First-principles data

Q: What does DD-RSH-CAM give for the Y_Ge defect in zincblende GeSi?
A: The distance from the Y atom to its nearest neighbour, Si (charge +1) is 2.71 Å, the displacement of the Y atom from the lattice site (charge +1) is 1.16 Å, the distance from the Y atom to its nearest neighbour, Si (charge 0) is 2.71 Å, the displacement of the Y atom from the lattice site (charge 0) is 1.12 Å, the distance from the Y atom to its nearest neighbour, Si (charge -1) is 2.73 Å and the displacement of the Y atom from the lattice site (charge -1) is 1.10 Å.